Calculated properties

Within r²SCAN, the neutral point defect Vac_O in tetragonal NaPrO₂ (sodium praseodymium oxide) (space group No. 141) (O-rich conditions) is found to have a formation enthalpy of 6.5 eV.
Within r2SCAN+rVV10, the neutral point defect Vac_Sb in monoclinic LaSb₃Se₆ (space group No. 11) (Sb-rich conditions) is found to have a formation enthalpy of 2.0 eV.
The neutral point defect Vac_In in monoclinic In₈Te₁₂S₃ (space group No. 15) (In-rich conditions) was studied in r2SCAN+rVV10, where its formation enthalpy equals 2.6 eV.
The neutral point defect Vac_N in monoclinic Ca₄GeN₄ (space group No. 14) (N-rich conditions) was studied in r²SCAN, where its formation enthalpy equals 2.4 eV.
The neutral point defect Vac_O in monoclinic BaBeSiO₄ (space group No. 8) (O-rich conditions) was studied in r²SCAN, where its formation enthalpy equals 6.4 eV.
Within r²SCAN, the neutral point defect Vac_Al in orthorhombic Ga₂AlN₃ (gallium aluminum nitride) (space group No. 36) (Al-rich conditions) is found to have a formation enthalpy of 9.5 eV.
Within r2SCAN+rVV10, the neutral point defect Vac_Pb in rhombohedral CaPbTe₂ (calcium lead telluride) (space group No. 166) (Pb-rich conditions) is found to have a formation enthalpy of 2.2 eV.
Within r2SCAN+rVV10, a neutral Zn vacancy in AgCuZnSnTe4 (space group I-4) (Zn-rich) is found to have a formation enthalpy of 1.4 eV.
Within r²SCAN, the neutral point defect Vac_O in triclinic CaRuO₄ (calcium ruthenium oxide) (space group No. 2) (O-rich conditions) is found to have a formation enthalpy of 2.3 eV.
The neutral point defect Vac_O in orthorhombic LaFeO₃ (space group No. 62) (O-rich conditions) was studied in r2SCANh, where its formation enthalpy equals 5.1 eV.
A neutral N vacancy in Sc2ZrN (space group Immm) (N-rich) was studied in r²SCAN, where its formation enthalpy equals 4.5 eV.
A neutral Cu vacancy in Zr4PtCu (space group I422) (Cu-rich) was studied in PBEsol, where its formation enthalpy equals 1.4 eV.
Within r²SCAN, the neutral point defect Vac_Ga in orthorhombic Y₂Ir₂Ga intermetallic (space group No. 71) (Ga-rich conditions) is found to have a formation enthalpy of 2.5 eV.
Within r²SCAN, the neutral point defect Vac_O in tetragonal Cd₃SiO₅ (space group No. 129) (O-rich conditions) is found to have a formation enthalpy of 2.9 eV.
Within HSE06+D3, the neutral point defect Vac_S in monoclinic ordered AgInSe₁.₅S₀.₅ (space group No. 5) (S-rich conditions) is found to have a formation enthalpy of 2.1 eV.
Within r2SCAN+rVV10, a neutral Tl vacancy in Sm2TlTe (space group Cmcm) (Tl-rich) is found to have a formation enthalpy of 2.3 eV.
Within r2SCAN+rVV10, the neutral point defect Vac_Se in trigonal Pb₅Bi₂Se₈ (lead bismuth selenide) (space group No. 164) (Se-rich conditions) is found to have a formation enthalpy of 2.1 eV.
The neutral point defect Vac_N in orthorhombic SrCaInN (strontium calcium indium nitride) (space group No. 63) (N-rich conditions) was studied in r²SCAN, where its formation enthalpy equals 1.4 eV.
Within r2SCAN+rVV10, a neutral Se vacancy in Cd5SeS4 (space group R3m) (Se-rich) is found to have a formation enthalpy of 2.5 eV.
The neutral point defect Vac_O in cobalt blue (CoAl₂O₄) (O-rich conditions) was studied in r2SCAN+U, where its formation enthalpy equals 6.7 eV.
The neutral point defect Vac_Ca in orthorhombic Ca₂Pd₂Ge (calcium palladium germanide) (space group No. 43) (Ca-rich conditions) was studied in r²SCAN, where its formation enthalpy equals 2.0 eV.
The neutral point defect Vac_O in tetragonal SrBi₂Ta₂O₉ (O-rich conditions) was studied in r²SCAN, where its formation enthalpy equals 4.3 eV.
Within r²SCAN, the neutral point defect Va_O in monoclinic V₁₂O₂₉ (vanadium oxide) (space group No. 12) (O-rich conditions) is found to have a formation enthalpy of 1.8 eV.
A neutral Fe vacancy in Fe2Pd3 (space group Cmcm) (Fe-rich) was studied in r²SCAN, where its formation enthalpy equals 1.2 eV.